| Compound | Space group | System | Theory | Remark | Defect formation energy [eV] |
|---|---|---|---|---|---|
| Sr₂PdCuAs₂ | P6̄m2 | neutral antisite Pd on the Cu sublattice (PdCu), supercell size: 24 atoms, reference: pure elements | HSE06 | doubtful: it includes the strain energy of another functional's geometry | -0.32 |
| LaPt₂ZnSi | P4/nmm | neutral interstitial C atom (Cᵢ), supercell size: 30 atoms, reference: pure elements | HSE06 | doubtful: it includes the strain energy of another functional's geometry | 1.65 |
| Sr5InAl8 | R-3m | neutral Al vacancy (3-fold site), 28-atom cell, from the pure elements | MACE-MPA-0 (machine-learned potential) | - | 1.04 |
| Mo₂V₂S₅Te₃ | P3m1 | neutral Te vacancy (Vac(Te)) (site 1 of 3), supercell size: 36 atoms, reference: pure elements | N12 | doubtful: it includes the strain energy of another functional's geometry | 2.14 |
| SrAlVO5 | C2/c | neutral Sr vacancy, 32-atom cell, from the pure elements | PBEsol | - | 9.14 |
| Zr₄PdAg | P4/mmm | neutral Zr vacancy (VZr) (13-fold site), supercell size: 24 atoms, reference: pure elements | r2SCAN | - | 3.14 |
| TaMoS₃Te | Imm2 | neutral antisite Mo on the Te sublattice (MoTe), supercell size: 24 atoms, reference: pure elements | rVV10 | doubtful: the cell, or its vacuum, may be too small for this result | 2.41 |
| Y₂Au₂In | P4/mbm | neutral Y vacancy (VY), supercell size: 30 atoms, reference: pure elements | PBEsol | - | 3.24 |
| Au₁₀Zn₂Bi | P1̄ | neutral interstitial C atom (Cᵢ), supercell size: 26 atoms, reference: pure elements | PET-MAD-S 1.6 (machine-learned potential) | - | 3.34 |
| Ca₃Ag₂Al₉ | C2/m | neutral native Ca interstitial (Caᵢ), supercell size: 28 atoms, reference: pure elements | HSE06 | doubtful: it includes the strain energy of another functional's geometry | 2.26 |
| Mg₂CdZnSe₄ | P3m1 | neutral interstitial O atom (Oᵢ), supercell size: 32 atoms, reference: pure elements | HSE06 | doubtful: it includes the strain energy of another functional's geometry | -0.49 |
| MgBi₂Te₄ | R3̄m | neutral Bi vacancy (VBi), supercell size: 28 atoms, reference: pure elements | r2SCAN+D3(BJ)-ATM | doubtful: it includes the strain energy of another functional's geometry | 3.04 |
| Ti2W2C3 | R3m | neutral C vacancy (next to 6 W), 28-atom cell, from the pure elements | PBEsol | - | -0.70 |
| Ti₄AlSiN₂ | P6̄m2 | neutral Al vacancy (VAl), supercell size: 32 atoms, reference: pure elements | HSE06 | doubtful: it includes the strain energy of another functional's geometry | 3.44 |
| Y₆As₃TeS₂ | C2/m | neutral As vacancy (VAs) (site 1 of 2), supercell size: 36 atoms, reference: pure elements | LDA | doubtful: it includes the strain energy of another functional's geometry | 4.22 |
| Ca₂Pd₂Cu | Immm | neutral Ca vacancy (VCa), supercell size: 30 atoms, reference: pure elements | PBEsol | - | 2.69 |
| B₅N₂PAs₂ | Cm | neutral B vacancy (VB) (site 4 of 5), supercell size: 30 atoms, reference: pure elements | LDA | doubtful: it includes the strain energy of another functional's geometry | 0.20 |
| Rb₂MnF₅ | P4/mmm | neutral Rb vacancy (VRb), supercell size: 32 atoms, reference: pure elements | r2SCAN+rVV10 | - | 4.74 |
| Mg₂Sc₆CO | Fm3̄m | neutral C vacancy (VC), supercell size: 40 atoms, reference: pure elements | MACE-MPA-0 (machine-learned potential) | - | 2.51 |
| Mg₃Y₂Co₂ | Cmmm | neutral Y vacancy (VY), supercell size: 35 atoms, reference: pure elements | GAM | doubtful: it includes the strain energy of another functional's geometry | 2.24 |
| LiRhSe2 | P-3m1 | neutral Ar interstitial, 36-atom cell, from the pure elements | r2SCAN | - | 4.69 |
| Na5CuO2Te | P4/mmm | neutral Na vacancy (14-fold site), 36-atom cell, from the pure elements | r2SCAN+D4 | - | 2.65 |
| Cu₃Ge | P6₃/mmc | neutral interstitial N atom (Nᵢ), supercell of 24 atoms, under copper-rich conditions | HSE06 | doubtful: it includes the strain energy of another functional's geometry | 3.23 |
| RuCoGaSi | F4̄3m | neutral antisite Ru on the Co sublattice (RuCo), supercell size: 32 atoms, reference: pure elements | r2SCAN+rVV10 | - | -0.96 |